First-principles data

Sc3SiSe [P21/m, monoclinic]; r²SCAN; enthalpy of formation -1.09 eV atom⁻¹
Mg2Pd3Sb, (11-20) film, about 9 Å thick (on the ordered crystal's own axes), with Ca for the outermost Mg; HSE; density of states within about 0.2 eV of the Fermi energy 0.349 states/eV per atom
Ti2Pd2Ag, (100) film, about 15 Å thick (on the ordered crystal's own axes), with Au for the outermost Pd; GGA-PBEsol; avg. NN distance rNN 2.650 Å; thickness between the outermost atoms 13.53 Å; substituent–host nearest-neighbor distance in the film 2.734 Å
PbMn2I6 [C2/m, monoclinic], atomically thin sheet, 1 monolayer; SevenNet-l3i5+D3(BJ) (machine-learned potential); cleavage energy 0.21 J/m2
Ba2Ti6O13 [C2/m, monoclinic], Y-for-Ti substitution (site 3 of 3), 1/12 substitution; HSE; energy of substitution -0.80 eV
Pd2InSb [P-6m2, hexagonal], Sn-for-In substitution, 1/8 substitution; GGA-PBEsol; energy of substitution -0.26 eV
Ru2PtAl3, (101)-oriented slab, around 11 Å thick, {310} surface in the parent cubic setting, substitutional Ge on the outermost Al sites; r²SCAN; calculated VBM–CBM gap 0.00 eV
Sr4OCl6 [P63mc, hexagonal], Pb-for-Sr substitution (10-fold site), 1/16 substitution; r2SCAN+rVV10; energy of substitution 4.17 eV
Ca5SbP2 [Fmmm]; r²SCAN; density of states within about 0.4 eV of the Fermi energy 0.272 states/eV per atom
MoVC2 [P-3m1], (10-10) surface, 7.4 Å film; r2SCAN+D3(BJ)-ATM; density of states within about 0.2 eV of the Fermi energy 0.664 states/eV per atom
GeSi3(1 0 0) slab [Pmmn, orthorhombic], d_slab = 9.7 Å, hydrogen termination; r²SCAN; ionization energy 4.75 eV
W2TiMoS8 [Pmm2]; rev-vdW-DF2; density of states within about 0.4 eV of the Fermi energy 0.301 states/eV per atom
Pb2CdSeTe2 [C2/m], (100) surface, 13.0 Å film; r²SCAN; calculated min. direct gap 1.210 eV
YWN3 [Pmc21, orthorhombic]; DFT-LDA; calculated VBM–CBM gap 1.57 eV
Sn2GeTe2Se2 [C2/m, monoclinic]; HISS+SOC; V/N 27.8 Å³/atom
NiO [R-3m, rhombohedral], Ge-for-O substitution, 1/32 substitution; AK13; total magnetic moment per cell 0.004 μB; largest single-site spin moment (m_max) 1.532 μB